When Au migration by the vacancy mechanism in Re [P63/mmc] (on Re's site, paired with a vacancy of Re) is calculated with RPBE on r2SCAN geometries (remark: the same calculation in r2SCAN missed its lab check on differences between solutes), the Q with thermal equilibrium vacancies is 4.64 eV and the diffusion activation energy at constant vacancy concentration is 1.51 eV.
When the gas-phase abstraction Ru(cymene)(chd) + CH3 → Ru(cyclo[CH2CHCHCHCHCH])(cymene) + CH4 (chd: 1,3-cyclohexadiene, cymene: p-cymene) is calculated with transition-state theory with Eckart tunneling on r2SCAN-D4//ωB97X-D3(BJ) (remark: not checked against measurements), the log10 of the bimolecular rate constant in cm³/(molecule·s) at 100 °C (high-pressure limit) is -15.7, the log10 of the bimolecular rate constant in cm³/(molecule·s) at 200 °C (high-pressure limit) is -15.3, the log10 of the bimolecular rate constant in cm³/(molecule·s) at 300 °C (high-pressure limit) is -15.0 and the log10 of the bimolecular rate constant in cm³/(molecule·s) at 400 °C (high-pressure limit) is -14.7.
When H_i near the m-ZrO2(001)/a-SiO2 interface (0.7 Å deep into amorphous SiO2 (interface 1), Q = +1 bonded to 1 O, Q = -1 bonded to 1 Si, Fermi level at the valence band maximum of the monoclinic ZrO2, with respect to H2 molecules) is calculated with r2SCAN meta-GGA (remark: one site in one model; not checked against measurements), the E_form(q = 0) is 2.28 eV and the E_form(q = -1) is 3.84 eV.
We ran r2SCAN+rVV10//rev-vdW-DF2 on the reaction SiH2Cl2* → SiHCl2* + H* on Si-terminated IrSi(011) (axes b < a < c) precovered with 5.1 F per nm² (1.57 nm² cell) (remark: the same calculation in rev-vdW-DF2 missed its lab check on clean surfaces' barriers; it may split as it lands) and found that its reaction barrier measured from the adsorbed reactant is 0.06 eV.
When He trapped at a vacancy of Mo in orthorhombic MoN (molybdenum mononitride) [Pnma] (He coordinated by 6 N and 4 Mo) is calculated with RPBE on rescaled r2SCAN geometries (remark: not checked against measurements), the Eb of interstitial He to the vacancy (no ZPE, Eb > 0 for attraction) is 3.27 eV and the He–vacancy binding energy (relative to interstitial He, positive for attraction, with r2SCAN ZPE correction) is 3.32 eV.
When the reactant complex of the gas-phase reaction MoH2Cp2 + C6H5OH → MoH2(OC6H5)Cp + CpH (singlet; second reactant: a molecular model of a phenolic hydroxyl; surface modeled: an oxidised carbon mask, or a resist) is calculated with ωB97M-V//ωB97X-D3(BJ) (remark: not checked against measurements), the H_rel (298 K, separated reactants as zero) is -37.3 kJ/mol.
When a Bi_Sb center in stibnite (antimony sulfide) (Wyckoff position 4c, coordinated by 6 S at an average distance of 2.84 Å) is calculated with HSE06 hybrid DFT (remark: this charge state isn't settled), the nearest-neighbour distance dNN of Bi (neighbour: S), charge +2 is 2.63 Å, the Bi off-site displacement, q = +2 is 0.51 Å, the nearest-neighbour distance dNN of Bi (neighbour: S), charge 0 is 2.63 Å, the Bi off-site displacement, q = 0 is 0.13 Å, the nearest-neighbour distance dNN of Bi (neighbour: S), charge -2 is 2.63 Å and the Bi off-site displacement, q = -2 is 0.22 Å.
We ran r2SCAN on HSE06 geometries on a K_Ga center in monoclinic gallium(III) oxide (charge +1, spin 3/2, on the Ga site with 4 O at a mean 1.84 Å, about C1 symmetry, nucleus: Ga with 6 O at 1.88 to 2.11 Å, 5.07 Å from the atom with the most spin) (remark: a lower, rearranged state exists) and found that its ⁶⁹Ga quadrupole coupling constant is -23.5 MHz and its integrated spin magnetization in the atom's Voronoi volume is -0.009 electrons.
We ran r2SCAN meta-GGA on an O atom (bonded to 1 Ga and 2 Zn; 3.44 Å from the defect) at an O vacancy (charge 0; the missing O was bonded to 1 In and 2 Ga; nearest metals Ga at 1.6 Å, In at 1.7 Å, Ga at 2.8 Å, Ga at 3.2 Å and Ga at 3.6 Å) in amorphous In-Ga-Zn oxide (In:Ga:Zn = 2:3:1) (remark: not checked against measurements; a learned potential made the glass; includes a lasting rearrangement of the glass; with the core hole its sign may differ) and found that its initial-state O 1s binding energy relative to the average for oxygen in the defect-free film is -0.83 eV and its initial-state contribution to the O 1s binding energy shift, referenced to the same atom with no defect present is -0.01 eV.
When a W_In center in InAs (indium(III) arsenide) (charge state +1, 2 unpaired electrons, free-carrier scattering neglected, defect concentration 1 × 10²⁰ cm⁻³) is calculated with r2SCAN + T-matrix and Boltzmann transport (remark: this method missed its lab check on dopants that give free carriers; the defect's scattering is probably a little low; leaves out scattering by the defect's spin or reorientation; the host's gap nearly or wholly closes in this functional), the phonon thermal conductivity degradation (T = 300 K) is 26 % and the 300 K thermal resistivity rise due to defects is 14 m K/kW.
We ran DD-r2SCAN on the Zn_Cu–Cl_O center in cuprite copper(I) oxide (minimum-energy configuration at every charge state) (remark: not checked against measurements) and found that its E(0/1+) - E_VBM is 0.27 eV, its d(ET − EV)/dp, +1/0 level is -89 meV/GPa and its d[EC − ε(+1/0)]/dP is 109 meV/GPa.
We ran r2SCAN+rVV10 on the band of the C-H stretch of CH3 bonded to C (the lower in wavenumber of 2 such; one mode per cell) at the reacting site before the step Et* + H* → C2H6 (earlier: C2H6 dissociates at a bond to H) on uncovered (110) face of molybdenum (A_cell = 1.1 nm²) (remark: not checked against measurements) and found that its integrated IR absorption intensity per cell, polarised along the surface normal is 9.9 km/mol.
When an O atom (bonded to 2 Hf at 2.01 to 2.04 Å and 1 Ti at 2.14 Å; 3.0 Å from the defect's centre; 2.1 Å into the monoclinic HfO2(010) from the electrode's outer plane) at Al on Hf's site (3.3 Å into the monoclinic HfO2(010) from the electrode's outer plane) in a stack of metal-insulator-metal stack of monoclinic (010) HfO2 with (001) TiN electrodes is calculated with PBEsol ΔSCF on r2SCAN geometries (remark: atoms' shifts narrowly missed their lab check; one small model of the interface; the stack has a lower, rebuilt form; the oxide's binding energies are probably too high), the O 1s core-electron binding energy (CEBE) from the Fermi level, with one-line calibration to experiment is 530.84 eV.
We ran HSE06 on r2SCAN+rVV10 geometries on antipolar HfO2 (Pbca) with Sr at 6.25% of cation sites and 3.12% of O sites left vacant for charge compensation, dopants filling neighbouring cation planes sequentially, planes normal to c of the polar phase (no applied stress or strain, modeled with a Hf30Sr2O62 cell) (remark: not checked against measurements) and found that its HOMO energy relative to the polar Pca2_1 phase, anion-aligned is -0.05 eV and its E_CBM − E_CBM(polar Pca21 phase), aligned at the anions is 0.01 eV.
When an O atom (bonded to 2 In and 2 Ga; 3.85 Å from the defect) at an O vacancy holding two H (charge 0; as two H on metals; the missing O was bonded to 3 In and 1 Ga; nearest metals In at 2.1 Å, Ga at 2.2 Å, In at 2.4 Å, In at 2.4 Å and Ga at 3.7 Å) in amorphous In-Ga-Zn-O (In:Ga:Zn = 3:2:1) is calculated with LAK on r2SCAN geometries (remark: such values missed their lab check; a learned potential made the glass), the ¹⁷O quadrupolar coupling constant C_Q is -1.27 MHz.
We ran HSE06 hybrid DFT on an N dangling bond (backed by two Si) with added F near the interface of Si2N2O on Si(001) (3.2 Å into the amorphous Si2N2O from interface 2) (remark: one site in one model) and found that its net spin moment of the cell at charge 0 is 0.00 μ_B, its F–N bond length, the shortest bond of the F atom, in charge state 0 is 1.398 Å and its q_IAO(F), charge state 0 is -0.22 e.